Simulation summary

crystal & symmetry & system & theory & remark & result \\
\hline
monoclinic ZrO2 & P21/c & Ni on Zr's site, charge -2, spin 1, about C1 symmetry, nucleus: O with 2 Zr at 1.97 to 2.09 Å and 1 Ni at 1.98 Å, 1.98 Å from the atom with the most spin & HSE06 & - & ¹⁷O principal hyperfine coupling constant (smallest in magnitude) -18.5 MHz; ¹⁷O HFC principal value A$_{ii}$ (second largest in magnitude) -18.8 MHz; ¹⁷O HFC principal value A$_{ii}$ (greatest in magnitude) -32.8 MHz; core spin-polarisation contribution to A$_{iso}$(¹⁷O) 2.93 MHz \\
cubic Sc2O3 & Ia-3 & N on O's site next to interstitial H, charge 0, atom: O with 4 Sc at 2.06 to 2.19 Å, 2.7 Å from the defect & PBEsol ΔSCF on r²SCAN geometries & such values missed their lab check & ΔBE(O 1s) vs. defect-free bulk -0.08 eV \\
bare Mo(110) & - & band of the antisymmetric W-F stretch of F bonded to Mo and W (the higher in wavenumber of 2 such; one mode per cell) at the reacting site before the step WF4* → WF3* + F* (earlier: WF6 dissociates at its bond to F, then the fragment gives F to the face), 1.1 nm² cell & PBEsol & - & mean length of the bonds involved in the stretch 1.961 Å \\
the reaction SiH3OC(CH3)(CHC(CH3)(O))* → SiH2OC(CH3)(CHC(CH3)(O))* + H* on Ir(100) & - & - & rev-vdW-DF2 & this method missed its lab check; it probably has a faster way to split; the saddle is mainly another motion than the bond's breaking & E$_a$,app (from the gas-phase reactant) -1.94 eV \\
hafnium oxide (HfO$_2$) & #29 & Y$_{\mathrm{Hf}}$–F$_{\mathrm{O}}$ pair, lowest-energy structure taken separately for each charge & r2SCAN & not checked against measurements & charge-state +1 relaxation volume, Fermi level pinned to the valence band edge 7.4 Å3; Ω$_{rel}$ for q = +1 with E$_F$ at the conduction-band minimum 9.1 Å3 \\
cobalt aluminide (CoAl) & #221 & C atoms dispersed at random in the lattice interstices, 6.1 defects per 100 lattice sites, initialized ferromagnetically & PBEsol & not fully relaxed & atomic RMSD from ideal lattice sites 0.14 Å; greatest principal strain in any simulation cell with respect to the perfect crystal of equal volume, uncertain by ≤2 points 2.4 %; average CN (interstitial–Al) 3.8; average CN (interstitial–Co) 2.1 \\
WCl5 adsorbed on amorphous Al2O3 with 7.2 F per nm² & - & coverage 0.90 per nm², intact & r²SCAN+rVV10 & partly dissociated, with a bond stretched by over 18%; one small patch, and a learned potential made the glass; the surface is metastable, as it has a lower form; a bond of the surface opens & shortest interfacial Cl-Al bond, adsorbate Cl to substrate Al 2.12 Å; shortest interfacial W-O bond, adsorbate W to substrate O 1.77 Å; largest change in W-Cl bond length on adsorption 0.497 Å \\
hexagonal La$_2$O$_3$ (0001), bare before modification, with 7.5 O/nm² substituted by 2 F each & - & A = 1.20 nm² per surface cell & r²SCAN+rVV10 & a rebuilt layer, which a real surface needn't reach; from a provisional projection & average per-bond F–La ICOHP of introduced fluorine (coordinated by 4 La, at least one exceeding its height by more than 0.6 Å) -2.35 eV; average order of the F–La bonds as given by ICOBI for introduced fluorine (coordinated by 4 La, at least one exceeding its height by more than 0.6 Å) 0.25 \\
amorphous gallium-zinc oxide (5:1 Ga:Zn) & - & Zn atom (bonded to 4 O; 3.85 Å from the defect) at interstitial H (charge +1; as a hydroxyl; nearest metals Ga at 2.4 Å, Zn at 2.5 Å, Ga at 3.0 Å, Ga at 3.1 Å and Ga at 3.2 Å) & LAK on r²SCAN geometries & such values missed their lab check; a learned potential made the glass & ⁶⁷Zn quadrupolar coupling constant C_Q -21.5 MHz \\
amorphous indium-gallium oxide (1:5 In:Ga) & - & O atom (bonded to 1 In and 2 Ga; 4.00 Å from the defect) at an O vacancy holding one H (charge +1; as H on metal; the missing O was bonded to 3 Ga; nearest metals Ga at 2.0 Å, Ga at 2.1 Å, Ga at 2.2 Å, In at 3.5 Å and In at 3.7 Å) & LAK on r²SCAN geometries & such values missed their lab check; a learned potential made the glass & oxygen-17 quadrupolar coupling C_Q 4.50 MHz \\
clean β-Ga$_2$O$_3$(010) slab & - & ordered monolayer of the carboxylic acid C19H38O2 (R-COOH → RCOO* + H*, R = octadecyl, H* on a surface anion), areal density 2.91 nm⁻², 2-molecule supercell & rev-vdW-DF2 & this kind of calculation missed its lab check; such changes were mostly too negative & coating-induced work function change Δφ from the vacuum level shift under flat-band conditions -1.51 eV \\
reaction Al(EtCp)Cl2* → AlCl2* + (EtCp)* on Al/Ru-terminated RuAl(110) & - & - & optB88-vdW//rev-vdW-DF2 & the same calculation in rev-vdW-DF2 missed its lab check & E$_a$,app (from the gas-phase reactant) -2.91 eV \\
CH$_3$CH(CH$_3$)NCHCH$_3$ adsorbate on Ni$_2$Al$_3$(10$\bar{1}$1), Al-terminated & - & - & optB88-vdW//rev-vdW-DF2 & the same calculation in rev-vdW-DF2 missed its lab check & adsorption energy E$_{ads}$ (negative = bound) -2.36 eV; formation energy w.r.t. CH$_4$(g) + NH$_3$(g) + H$_2$(g) 2.12 eV \\
a-SiO$_2$ with 1.4 free OH/nm² & - & ligand transfer O* + PF5 → O-PF4* + F*, which hands F to a top Si atom (originally bonded to 4 O), A = 1.45 nm² per surface cell & rev-vdW-DF2//r²SCAN+rVV10 & not checked against measurements; one patch of a glass that a learned potential made; other bonds change too; the site is in a strained three-membered ring; the surface is metastable, as it has a lower form & E$_b$,rev 1.84 eV \\
H-covered AlN(0001) & - & reaction InCH3(g) + H* → InH(CH3)* (insertion in a surface bond) at a surface Al atom, H on three top atoms in four, 1.00 nm² cell & RPBE//r²SCAN+rVV10 & not checked against measurements; other bonds change too & reaction energy with the separated reactants as the zero of energy, to the product -1.57 eV \\
interstitial O near the interface of Al2O3 on Al0.25Ga0.75N(0001) & - & 5.4 Å into the Al0.25Ga0.75N from interface 2, the N face, (000-1), of Al0.25Ga0.75N against Al2O3, bonded to 2 Al + 2 Ga at charge +2, bonded to 2 Al + 1 N at charge 0 & HSE06 & one site in one model; includes a wider rearrangement of the stack; the defect moves or rebonds away from this site; this method missed its lab check; includes rebonding & 1D configuration coordinate offset ΔQ, charge states +2/0 13.9 amu^½ Å \\
amorphous HfO2 on monolayer MoS2 & - & added Cl atom (bonded to 3 Mo at 2.50 to 2.81 Å; 1.2 Å into the monolayer MoS2 from the interface) at Cl on S's site with added H (charge 0; spin moment 2 μB; 0.5 Å into the monolayer MoS2 from the interface) in a stack & r²SCAN ΔSCF on HSE06+D3(BJ) geometries & atoms' shifts narrowly missed their lab check; one small model of the interface; the mean of any spin-split line & Cl 2p3/2 BE with respect to the VBM of monolayer MoS$_2$ (calibrated to one measured peak) 197.23 eV \\
isolated neutral Lu–Lu diatomic system & - & b = 0 trajectory on the lowest electronic state found, as a function of relative translational energy & scalar-relativistic Hartree-Fock & not checked against measurements & apsis of the collision at 1000 eV 0.744 Å; apsis of the collision at 3000 eV 0.567 Å \\
clean In$_2$O$_3$(111) (bixbyite, space group Ia-3) & - & I atom (bonded to 2 In of the surface) of reacted SiH2I2 (split into H2ISi (on O) and I (on In)), surface coverage 0.56 nm⁻² & PBEsol ΔSCF on r²SCAN+rVV10 geometries & not checked against measurements; other products may be lower & chemical shift ΔE$_b$ of the iodine 3d5/2 binding energy relative to iodine bonded to silicon in SiH$_2$I$_2$ vapour -2.03 eV \\
amorphous gallium-zinc oxide (1:2 Ga:Zn) & - & Ga atom (bonded to 4 O; 3.35 Å from the defect) at interstitial H (charge -1; as H on metal; nearest metals Zn at 1.7 Å, Ga at 1.7 Å, Ga at 2.7 Å, Zn at 2.8 Å and Zn at 3.1 Å) & r2SCAN & not checked against measurements; a learned potential made the glass; usually not the lowest form at this charge; without the cell's charged background, about 0.2 eV higher per unit of positive charge; with the core hole its sign may differ & initial-state contribution to the Ga 1s binding energy shift from the average over Ga atoms in the defect-free film -0.11 eV; initial-state gallium 1s core-electron binding energy minus that of the same atom without the defect 0.08 eV \\
the gas-phase protolysis MoCl2I2 + HI → MoClI3 + HCl & - & - & transition-state theory with Eckart tunneling on ωB97M-V//ωB97X-D3(BJ) & this method missed its lab check on rates; part of the path wasn't followed, so the barrier may be higher & log₁₀ of the rate coefficient in cm³ molecule⁻¹ s⁻¹ at 100 °C in the high-pressure limit -20.5; log₁₀ of the rate coefficient in cm³ molecule⁻¹ s⁻¹ at 200 °C in the high-pressure limit -19.0; log₁₀ of the rate coefficient in cm³ molecule⁻¹ s⁻¹ at 300 °C in the high-pressure limit -18.0; log₁₀ of the rate coefficient in cm³ molecule⁻¹ s⁻¹ at 400 °C in the high-pressure limit -17.3 \\
bare Pt(111) surface & - & ordered monolayer of the phosphonic acid C18H39O3P (R-PO(OH)2 → RPO3* + H2, R = octadecyl), areal density 4.28 nm⁻², 2-molecule supercell & r²SCAN+rVV10 on rev-vdW-DF2 geometries & this kind of calculation missed its lab check; such changes were mostly too negative & ΔΦ -1.44 eV \\
pristine MgO(100) surface & - & ligand transfer O* + MoF6 → O-MoF5* + F*, which hands F to a top Mg atom (originally bonded to 5 O), A = 1.41 nm² per surface cell & transition-state theory on r²SCAN+rVV10 & not checked against measurements; a higher saddle may lie on the way; a lower path may exist; the path was followed in a higher electronic state & log10 k$_{ads}$→TS (s⁻¹) at 150 °C, adsorbed state as reactant -4.9; log10 k$_{ads}$→TS (s⁻¹) at 250 °C, adsorbed state as reactant -1.2; log10 k$_{ads}$→TS (s⁻¹) at 350 °C, adsorbed state as reactant 1.3 \\
tungsten disilicide (WSi$_2$) & #139 & Pd$_{\mathrm{W}}$, rich limits from the elemental reference phases or the onset of spontaneous vacancy formation, neglecting secondary compound phases & r2SCAN & not checked against measurements; may not be converged with the cell's size & defect formation energy of dissolved Pd, W-rich chemical potentials, bulk Pd reference 2.08 eV; defect formation energy of dissolved Pd, Si-rich chemical potentials, bulk Pd reference 1.14 eV \\
Ru(0001), with a quarter layer of O in hcp hollows (2×2) & - & P atom (bonded to 3 Cl, and to Ru of the surface) of intact adsorbed PCl3, coverage 0.99 per nm² & r²SCAN ΔSCF on r²SCAN+rVV10 geometries & its lab check passed, but had no case like this; at best metastable, as a reacted form is lower & E$_B$(P 2p3/2) (E$_F$ = 0, calibrated to one experimental line) 132.13 eV \\
(10$\bar{1}$0)-oriented β-Si$_3$N$_4$ with 4.5 NH$_2$ and 4.5 NH surface species per nm² & - & band of the rock of CH3 bonded to Si (the highest in wavenumber of 3 such; 3 modes per cell) at the reacting site after the step N-H* + SiMe3(NMe2) → N-SiMe3* + HNMe2, A$_{cell}$ = 1.3 nm² & HSE06-D3(BJ) & such values missed their lab check in r2SCAN+rVV10; the product may have lower forms & intensity-weighted harmonic frequency ΣI_iω_i/ΣI_i 861 cm-1 \\
Mo(NH$_3$)P(PF$_3$)$_3$ adsorbate on the mixed molybdenum/nitrogen termination of beta-Mo$_2$N(001) & - & - & optB88-vdW//rev-vdW-DF2 & the same calculation in rev-vdW-DF2 missed its lab check; some starts fell apart, so it may be short-lived & ΔE$_f$ (vs. Mo(s), HF(g), PH$_3$(g), NH$_3$(g), H$_2$(g)) -10.58 eV \\
silicon (Si) & - & In$_{\mathrm{Si}}$–Au$_{\mathrm{Si}}$ pair, charge +1, spin 1/2, about Cs symmetry, nucleus: Si with 3 Si at 2.33 to 2.35 Å and 1 In at 2.54 Å, 6.27 Å from the atom with the most spin & HSE06 & - & Voronoi atomic spin population ρ 0.049 electrons; s-projected spin magnetization within the atom's PAW sphere 0.002 electrons; spin-up minus spin-down p occupation in the atom's PAW sphere 0.021 electrons \\
hexagonal germanium dioxide & - & V$_{\mathrm{Ge}}$–P$_{\mathrm{Ge}}$ pair, charge -1, C1 symmetry, local vibrational mode: the 3rd highest of 6 found about its light atoms, in a phonon gap & r2SCAN & its lab check passed, but had no case like this; further local modes may be missing & harm. freq. 680 cm-1 \\
Y-Mo co-doped m-Hf$_{0.5}$Zr$_{0.5}$O$_2$ (P21/c), 12.5 cat% Y and 6.25 cat% Mo & - & 0 GPa, Hf$_{13}$Zr$_{13}$Y$_4$Mo$_2$O$_{64}$ quasirandom supercell, single configuration & HSE06 & not checked against measurements & average high-frequency dielectric constant ε$_∞$ 4.46 \\
amorphous mixed oxide of indium, gallium and zinc in the atomic proportions 10:1:1 & - & O atom (bonded to 3 In; 3.13 Å from the defect) at interstitial H (charge -1; as a hydroxyl; nearest metals Ga at 2.5 Å, In at 2.7 Å, In at 2.9 Å, In at 2.9 Å and In at 2.9 Å) & r2SCAN & not checked against measurements; a learned potential made the glass; metals trap two of the electrons, and in HSE06 such forms are almost never as stable as charge +1; without the cell's charged background, about 0.2 eV higher per unit of positive charge; with the core hole its sign may differ & initial-state contribution to the O 1s binding energy shift from the average over O atoms in the defect-free film -1.02 eV; initial-state oxygen 1s core-electron binding energy minus that of the same atom without the defect -0.10 eV \\
reaction Rh(acac)(cod)* + O* → Rh(CH3C(O)CHC(CH2)O)(cod)* + OH* on Rh(111) precovered with 7.6 O per nm² & - & 1.57 nm² cell, acac: acetylacetonate, cod: 1,5-cyclooctadiene & r²SCAN+rVV10//rev-vdW-DF2 & the same calculation in rev-vdW-DF2 missed its lab check on clean surfaces' barriers; the layer has a lower arrangement that the search missed; the layer rearranges into a higher form than its reference, and a lower one may exist; the search may have missed a lower arrangement of the layer; the slab's lower magnetic state isn't used; the clean surface's cell may differ in width; it binds differently on the clean surface & transition-state destabilisation relative to the clean surface, both energies referenced to the gas (positive = less stable) 2.22 eV \\